First-principles data

| compound | system | method | remark | Δ_rE for separately adsorbed species [eV] |
|---|---|---|---|---|
| HCHO* → CH₂* + O* on Ir(111) precovered with 7.8 Cl/nm² | 1.03 nm² cell | RPBE//rev-vdW-DF2 | not checked against measurements; the layer rearranges into a higher form than its reference, and a lower one may exist; an adsorbed state may be short-lived; the search may have missed a lower arrangement of the layer | 1.00 |